Within DFT-PBEsol, Se_S⁰ (site 1 of 2) in MnGa2S2Se2 in P1 (35-atom cell, from the pure elements) is found to have a defect formation energy of 0.3 eV.
Within HSEsol, B_i⁰ in MgCu9In2 in C2/m (36-atom cell) is found to have a DOS near E_F (about ±0.4 eV) of 0.271 states/eV per atom.
Within DFT-HSE06, Zn substituting for Pt in L12 Pt3In in Pm-3m (1 in 24) is found to have an energy of substitution of -0.9 eV.
Nb2NiPt in C2/m was studied in PET-OMat-S (machine-learned potential), where its Debye temperature from elastic constants equals 262.5 K.
Na_Ta (site 1 of 2) in 6R-tantalum diselenide (1 in 8) was studied in r²SCAN+SOC (remark: doubtful: the cells may differ in a second way, such as a distortion that only some of them made, so their differences needn't come from the stated change), where its DOS near E_F (about ±0.4 eV) equals 0.454 states/eV per atom.
ScTiIr in P-62m was studied in DFT-PBEsol, where its K_0 equals 144 GPa.
Within r²SCAN+SOC, Sr7In3O2 in P2/m is found to have a DOS near E_F (about ±0.4 eV) of 0.414 states/eV per atom.
SnGe3Se4S4 in P1 was studied in rev-vdW-DF2, where its hole eff. mass (directional harmonic avg.) equals 0.469 mₑ and its enthalpy of mixing ΔH_mix from the Pc end members GeSeS and SnSeS equals 1.116 meV/atom.
Within r²SCAN+rVV10, Zn_Ni in Ti4NiCu in P4/mmm (1 in 4) is found to have a DOS near E_F (about ±0.4 eV) of 0.718 states/eV per atom.
Within EAM (force field), Fe3Co3Ni in I4mm (remark: without LO-TO splitting) is found to have a highest-frequency Γ mode without LO–TO splitting of 299 cm^-1.
Within MACE-MPA-0+D3(BJ) (machine-learned potential), ordered Al0.125In0.125Ga0.75Te0.5Se0.5 in P1 is found to have a formation energy of -0.4 eV/atom.
Within DFT-PBEsol, Mn3FeCo10 in Pm is found to have a formation energy of 0.0 eV/atom.
Within DFT (LDA), La6Sb5Se in C2/m (remark: doubtful) is found to have a DOS near E_F (about ±0.4 eV) of 0.245 states/eV per atom.
The (001) surface of Ti3Nb2C4 in C2/m (19.6 Å film) was studied in DFT (LDA), where its DOS near E_F (about ±0.2 eV) equals 0.495 states/eV per atom.
Within r²SCAN+rVV10+SOC, Ge_C (site 5 of 6) in HfTa2Nb3C6 in P3m1 (1 in 24) is found to have a DOS near E_F (about ±0.4 eV) of 0.299 states/eV per atom.
Within vdW-DF2, a neutral Sc interstitial in Sc6Sb2As3Te in C2/m (36-atom cell) is found to have a DOS near E_F (about ±0.4 eV) of 0.465 states/eV per atom.
Zn_Al (13-fold site) in Ti6Ir7Al16 in Fm-3m (1 in 16) was studied in SOGGA (remark: doubtful), where its DOS near E_F (about ±0.4 eV) equals 0.612 states/eV per atom.
Within DFT-r2SCAN, a (111) slab of CrIr3 in Pm-3m (8.7 Å film) is found to have a DOS near E_F (about ±0.2 eV) of 1.028 states/eV per atom, a degree of spin polarisation around E_F of 13.30 % and a largest single-site spin moment (m_max) of 3.164 μB.
Within DFT-PBEsol, ordered Mg1.5Zn0.5GeO4 in R-3m is found to have an average electron effective mass of 0.29 mₑ.
Within rMS-RPBEl, a (100) slab of YGa4 in Imma (8.8 Å film) (remark: doubtful: it includes the strain energy of another functional's geometry) is found to have a surface energy per unit area of 0.9 J m-2.
A (100)-oriented slab of RhCo2Pt (about 7 Å thick, with Al for the outermost Co) was studied in DFT-r2SCAN, where its work function Φ equals 4.8 eV.
Within DFT-r2SCAN, Sr2Ca3Zn2 in P-1 is found to have an a of 4.440 Å, a length of lattice vector b of 6.903 Å and a unit-cell parameter c of 9.440 Å.
A (100) slab of Zn2Ge3O8 in C2/m (4.8 Å film) was studied in MACE-MPA-0 (machine-learned potential), where its surface energy per unit area equals 0.6 J m-2.
Within PET-OMat-S (machine-learned potential), a (001) slab of Pd6NiIn5 in Immm (6.5 Å film) is found to have a surface energy per unit area of 0.7 J m-2.
Within DFT-r2SCAN, Y_Lu in LuCuSi in P6_3/mmc (1 in 8) is found to have an a of 4.068 Å, a unit-cell parameter c of 7.335 Å, a ⟨d⟩ from the doped site to its 12 NNs of 3.003 Å and a change in cell volume per atom of 0.923 %.
A (001) slab of KTlCdSnTe4 in I222 (12.7 Å film) was studied in DFT-PBEsol, where its E_vac − E_CBM equals 4.3 eV.
V_Cu⁰ in LaCu2GaGe in I4mm (25-atom cell, from the pure elements) was studied in r²SCAN+SOC (remark: doubtful: it includes the strain energy of another functional's geometry), where its defect formation energy equals 1.0 eV.
Within DFT-r2SCAN, CuRhCo12Pd2 in Imm2 is found to have a DOS near E_F (about ±0.4 eV) of 0.635 states/eV per atom, a degree of spin polarisation around E_F of -60.75 % and a largest single-site spin moment (m_max) of 2.054 μB.
Within N12, V_Si⁰ in Hg2SiS4 in I-4 (35-atom cell, from the pure elements) (remark: doubtful: it includes the strain energy of another functional's geometry) is found to have a defect formation energy of 4.2 eV.
Within DFT-HSE06, O_i⁰ in ordered Cd0.125Zn0.875S0.875Se0.125 in P3m1 (48-atom cell) is found to have a maximum atomic displacement in the host lattice of 0.526 Å.
Within DFT-HSE06, N_O (site 2 of 3) in Sr2HfPbO6 in P2_1/c (1 in 24) is found to have a theoretical widest DOS gap near the Fermi level E_F of 2.397 eV, a theoretical E_LUMO − E_HOMO of 2.397 eV, a net μ_spin per cell of 1 μB and a largest single-site spin moment (m_max) of 0.751 μB.
Cr_Cu in chalcostibite copper antimony disulfide (1 in 8) was studied in r²SCAN+rVV10, where its net μ_spin per cell equals 5 μB and its largest single-site spin moment (m_max) equals 3.727 μB.